water-induced Ti–O bond scission in aqueous Ti(OH)3-OTi(OH)3 (a molecular model of TiO2), 4 further explicit waters, in pure water, hydrolysis
functional: ωB97M-V/SMD//B3LYP-D4
remark: this method missed its lab check; the metal has fewer neighbors than in many solids, so may react far more easily than its film; the metal may hold too few waters; ωB97M-V's barriers on metals are below measured ones; forms with a further bridge, which can be much lower, were left out
electronic part (gas phase) of the Gibbs activation barrier at 25 °C: 38.7 kJ mol⁻¹
solvation part of ΔG_act (continuum model, T = 25 °C): -8.5 kJ mol⁻¹
ZPE correction to the activation free energy at 25 °C: 7.5 kJ mol⁻¹
thermal enthalpy term in the activation free energy at 25 °C: -4.2 kJ mol⁻¹
−TΔ‡S (25 °C): 7.2 kJ mol⁻¹

aqueous Zr-O scission with HF as the etching species (Zr(OH)2F-OZr(OH)3 cluster for ZrO2), 3 further explicit waters, etchant at 1 mol/L, a path on which the metal first binds the new group
functional: ωB97M-V/SMD//B3LYP-D4
remark: this method missed its lab check; the metal has fewer neighbors than in many solids, so may react far more easily than its film; the metal may hold too few waters; ωB97M-V's barriers on metals are below measured ones; forms with a further bridge, which can be much lower, were left out
electronic part (gas phase) of the Gibbs activation barrier at 25 °C: -7.4 kJ mol⁻¹
solvation part of ΔG_act (continuum model, T = 25 °C): 74.9 kJ mol⁻¹
ZPE correction to the activation free energy at 25 °C: -12.2 kJ mol⁻¹
thermal enthalpy term in the activation free energy at 25 °C: -5.4 kJ mol⁻¹
−TΔ‡S (25 °C): 9.8 kJ mol⁻¹

the aqueous cleavage of the Al-N bond of [Al(OH)3-NH2]⁻ (a cluster model of AlN in an alkali) by HF, 3 further explicit waters, etchant at 1 mol/L, a path on which the metal first binds the new group
functional: ωB97M-V/SMD//B3LYP-D4
remark: this method missed its lab check; the metal has fewer neighbors than in many solids, so may react far more easily than its film; the metal may hold too few waters; ωB97M-V's barriers on metals are below measured ones
electronic part (gas phase) of the Gibbs activation barrier at 25 °C: -14.9 kJ mol⁻¹
solvation part of ΔG_act (continuum model, T = 25 °C): 38.3 kJ mol⁻¹
ZPE correction to the activation free energy at 25 °C: -5.6 kJ mol⁻¹
thermal enthalpy term in the activation free energy at 25 °C: 2.3 kJ mol⁻¹
−TΔ‡S (25 °C): -7.2 kJ mol⁻¹

Si-H cleavage by HF2⁻(aq) in SiH(SiH3)(OH)-H (cluster model for Si), 3 further explicit waters, etchant at 1 mol/L, associative path
functional: ωB97M-V/SMD//B3LYP-D4
remark: this method missed its lab check
electronic part (gas phase) of the Gibbs activation barrier at 25 °C: -43.9 kJ mol⁻¹
solvation part of ΔG_act (continuum model, T = 25 °C): 35.1 kJ mol⁻¹
ZPE correction to the activation free energy at 25 °C: 11.2 kJ mol⁻¹
thermal enthalpy term in the activation free energy at 25 °C: -1.8 kJ mol⁻¹
−TΔ‡S (25 °C): 53.7 kJ mol⁻¹

oxidation of the Si–Ge bond in the SiGe cluster model Si(GeH3)(OH)2-GeH3 by H2SO5 in aqueous solution, 3 further explicit waters, etchant at 1 mol/L, its parts already together, multistep oxidation
functional: ωB97M-V/SMD//B3LYP-D4
remark: this method missed its lab check; ωB97M-V's barriers for Ge and SiGe are far above those from measured etch rates
electronic part (gas phase) of the Gibbs activation barrier at 25 °C: -2.4 kJ mol⁻¹
solvation part of ΔG_act (continuum model, T = 25 °C): 32.3 kJ mol⁻¹
ZPE correction to the activation free energy at 25 °C: -3.8 kJ mol⁻¹
thermal enthalpy term in the activation free energy at 25 °C: 1.0 kJ mol⁻¹
−TΔ‡S (25 °C): 51.7 kJ mol⁻¹

Si–O bond scission in Si(OH)F2-OSiH3, a molecular model of SiO2, via acidic hydrolysis with H3O⁺ in water, 1 further explicit water, etchant at 1 mol/L, associative path
functional: ωB97M-V/SMD//B3LYP-D4
remark: this method missed its lab check; with so few waters the barrier may be far off
electronic part (gas phase) of the Gibbs activation barrier at 25 °C: 2.9 kJ mol⁻¹
solvation part of ΔG_act (continuum model, T = 25 °C): 35.9 kJ mol⁻¹
ZPE correction to the activation free energy at 25 °C: 14.7 kJ mol⁻¹
thermal enthalpy term in the activation free energy at 25 °C: -3.4 kJ mol⁻¹
−TΔ‡S (25 °C): 52.1 kJ mol⁻¹

reaction of Si(OH)F2-OH with the H2F3⁻ ion in water that breaks the Si-O bond, 3 further explicit waters, etchant at 1 mol/L, associative path
functional: ωB97M-V/SMD//B3LYP-D4
remark: this method missed its lab check
electronic part (gas phase) of the Gibbs activation barrier at 25 °C: -85.1 kJ mol⁻¹
solvation part of ΔG_act (continuum model, T = 25 °C): 51.1 kJ mol⁻¹
ZPE correction to the activation free energy at 25 °C: 7.1 kJ mol⁻¹
thermal enthalpy term in the activation free energy at 25 °C: -2.2 kJ mol⁻¹
−TΔ‡S (25 °C): 56.6 kJ mol⁻¹

aqueous Si-O scission with H3PO4 as the etching species (Si(OH)2F-OSi(OH)3 cluster for SiO2), 2 further explicit waters, etchant at 1 mol/L, associative path
functional: ωB97M-V/SMD//B3LYP-D4
remark: this method missed its lab check
electronic part (gas phase) of the Gibbs activation barrier at 25 °C: 42.5 kJ mol⁻¹
solvation part of ΔG_act (continuum model, T = 25 °C): 10.7 kJ mol⁻¹
ZPE correction to the activation free energy at 25 °C: -6.7 kJ mol⁻¹
thermal enthalpy term in the activation free energy at 25 °C: -2.1 kJ mol⁻¹
−TΔ‡S (25 °C): 5.9 kJ mol⁻¹

the aqueous cleavage of the Ga-O bond of Ga(OH)2(H2O)-OGa(OH)2(H2O) (a cluster model of Ga2O3) by HF2⁻, 3 further explicit waters, etchant at 1 mol/L, a path on which the metal first binds the new group
functional: ωB97M-V/SMD//B3LYP-D4
remark: this method missed its lab check; the metal has fewer neighbors than in many solids, so may react far more easily than its film; the metal may hold too few waters; ωB97M-V's barriers on metals are below measured ones; forms with a further bridge, which can be much lower, were left out
electronic part (gas phase) of the Gibbs activation barrier at 25 °C: 48.5 kJ mol⁻¹
solvation part of ΔG_act (continuum model, T = 25 °C): -11.4 kJ mol⁻¹
ZPE correction to the activation free energy at 25 °C: -11.2 kJ mol⁻¹
thermal enthalpy term in the activation free energy at 25 °C: 2.6 kJ mol⁻¹
−TΔ‡S (25 °C): -7.9 kJ mol⁻¹

aqueous Al-N scission with HCl as the etching species (Al(OH)F(H2O)-NHAl(OH)2(H2O) cluster for AlN), 3 further explicit waters, etchant at 1 mol/L, its parts already together, a path on which the metal first binds the new group
functional: ωB97M-V/SMD//B3LYP-D4
remark: this method missed its lab check; the metal has fewer neighbors than in many solids, so may react far more easily than its film; the metal may hold too few waters; ωB97M-V's barriers on metals are below measured ones; forms with a further bridge, which can be much lower, were left out
electronic part (gas phase) of the Gibbs activation barrier at 25 °C: 106.1 kJ mol⁻¹
solvation part of ΔG_act (continuum model, T = 25 °C): -10.3 kJ mol⁻¹
ZPE correction to the activation free energy at 25 °C: -9.1 kJ mol⁻¹
thermal enthalpy term in the activation free energy at 25 °C: -0.6 kJ mol⁻¹
−TΔ‡S (25 °C): 1.5 kJ mol⁻¹

the aqueous cleavage of the Si-Br bond of Si(SiH3)3-Br (a cluster model of silicon after a halogen's etch) by OH⁻, 1 further explicit water, etchant at 1 mol/L, direct path with no adduct
functional: ωB97M-V/SMD//B3LYP-D4
remark: this method missed its lab check; rough, as its top isn't a saddle; with so few waters the barrier may be far off
electronic part (gas phase) of the Gibbs activation barrier at 25 °C: -86.9 kJ mol⁻¹
solvation part of ΔG_act (continuum model, T = 25 °C): 67.8 kJ mol⁻¹
ZPE correction to the activation free energy at 25 °C: 6.8 kJ mol⁻¹
thermal enthalpy term in the activation free energy at 25 °C: 2.8 kJ mol⁻¹
−TΔ‡S (25 °C): 38.1 kJ mol⁻¹

water-induced Ge–Ge bond scission in the GeH2(GeH3)-GeH3 cluster model of germanium in aqueous solution, no further explicit waters, etchant at 1 mol/L, direct path with no adduct
functional: ωB97M-V/SMD//B3LYP-D4
remark: this method missed its lab check; ωB97M-V's barriers for Ge and SiGe are far above those from measured etch rates
electronic part (gas phase) of the Gibbs activation barrier at 25 °C: 195.2 kJ mol⁻¹
solvation part of ΔG_act (continuum model, T = 25 °C): -24.2 kJ mol⁻¹
ZPE correction to the activation free energy at 25 °C: 3.5 kJ mol⁻¹
thermal enthalpy term in the activation free energy at 25 °C: -1.5 kJ mol⁻¹
−TΔ‡S (25 °C): 24.9 kJ mol⁻¹